gas-phase dissociative ionization e⁻ + Cp → C5H4 (SMILES [C]1C=CC=C1) + H⁺ + 2 e⁻, parent molecule: cyclopentadienyl radical by B2GP-PLYP-D3(BJ)//ωB97X-D3(BJ) (remark: not checked against measurements) => thermochemical threshold energy at 0 K 18.36 eV
the gas-phase dissociative ionization e⁻ + MoH(CO)2 → MoH(CO) + CO⁺ + 2 e⁻ by CCSD(T)//ωB97X-D3(BJ) (remark: not checked against measurements; some of this molecule's thresholds have a large triples correction) => thermochemical threshold energy at 0 K 15.70 eV
gas-phase reaction e + GaOBr → GaO + Br⁺ + 2e by B2GP-PLYP-D3(BJ)//ωB97X-D3(BJ) (remark: not checked against measurements) => thermochemical threshold energy at 0 K 15.06 eV
gas-phase dissociative ionization e⁻ + Ru(acac)2(CO)2 → Ru(acac)2(CO) + CO⁺ + 2 e⁻, acac: acetylacetonato by B2GP-PLYP-D3(BJ)//ωB97X-D3(BJ) (remark: not checked against measurements) => thermochemical threshold energy at 0 K 15.81 eV
the gas-phase dissociative ionization e⁻ + SiCpMe → SiCp⁺ + CH3 + 2 e⁻ by ωB97M-V//ωB97X-D3(BJ) (remark: not checked against measurements) => thermochemical threshold energy at 0 K 7.79 eV
gas-phase dissociative electron attachment e⁻ + BH2Et → BHEt⁻ + H by ωB97M-V//ωB97X-D3(BJ) (remark: not checked against measurements; a ground state's spin is unsure) => thermochemical threshold energy at 0 K 4.28 eV
the gas-phase dissociative ionization e⁻ + ScCl2(SMe) → ScCl(SMe)⁺ + Cl + 2 e⁻ by CCSD(T)//ωB97X-D3(BJ) (remark: not checked against measurements) => thermochemical threshold energy at 0 K 11.84 eV
dissociative attachment process e + AsFCl₂ → F⁻ + AsCl₂ in the gas phase by r2SCAN-D4//ωB97X-D3(BJ) (remark: not checked against measurements) => thermochemical threshold energy at 0 K 1.22 eV
the gas-phase dissociative ionization e⁻ + YBr2 → YBr⁺ + Br + 2 e⁻ by ωB97M-V//ωB97X-D3(BJ) (remark: not checked against measurements) => thermochemical threshold energy at 0 K 10.73 eV
gas-phase ion-pair formation e⁻ + Mo(NtBu)2Cl → Mo(NtBu)Cl⁻ + NtBu⁺ (rearranged) + e⁻ by ωB97M-V//ωB97X-D3(BJ) (remark: not checked against measurements) => thermochemical threshold energy at 0 K 8.93 eV
the gas-phase dissociative ionization e⁻ + IrCp(CO)2 → Ir(CO)2 + Cp⁺ + 2 e⁻ by B2GP-PLYP-D3(BJ)//ωB97X-D3(BJ) (remark: not checked against measurements) => thermochemical threshold energy at 0 K 12.57 eV
gas-phase dissociative electron attachment e⁻ + PGMEA → CH3OCH2CH(CH3)OCO + CH3⁻, parent molecule: 1-methoxy-2-propyl acetate by B2GP-PLYP-D3(BJ)//ωB97X-D3(BJ) (remark: not checked against measurements) => thermochemical threshold energy at 0 K 3.95 eV
gas-phase reaction e + GeCl₃(OAc) → GeCl₂(OAc) + Cl⁺ + 2e by r2SCAN-D4//ωB97X-D3(BJ) (remark: not checked against measurements) => thermochemical threshold energy at 0 K 16.68 eV
gas-phase ion-pair formation e⁻ + TeCl(NHMe) → TeCl⁻ + NHMe⁺ (rearranged) + e⁻ by B2GP-PLYP-D3(BJ)//ωB97X-D3(BJ) (remark: not checked against measurements) => thermochemical threshold energy at 0 K 5.87 eV
the gas-phase dissociative ionization e⁻ + PhEt → Ph⁺ + C2H5 + 2 e⁻, parent molecule: ethylbenzene by PBE0-D3(BJ)//ωB97X-D3(BJ) => thermochemical threshold energy at 0 K 12.45 eV
fragmentation of a free CdI molecule into Cd⁺ + I⁻ by inelastic electron scattering by r2SCAN-D4//ωB97X-D3(BJ) (remark: not checked against measurements) => thermochemical threshold energy at 0 K 7.05 eV